Hf-Mo compound Hf4Mo3 (space group R-3m, no. 166) by PBEsol -> density of states within about 0.2 eV of the Fermi energy 1.317 states/eV per atom, modulus of rigidity (Hill average) 32.82 GPa, isotropic Young's modulus in the Voigt–Reuss–Hill (VRH) scheme 91.82 GPa, C11 210.2 GPa, C12 165.9 GPa, C13 121.4 GPa
Ca-Mg-In-Al compound CaMgIn2Al (space group I-4m2, no. 119) by PBEsol -> density of states within about 0.2 eV of the Fermi energy 0.246 states/eV per atom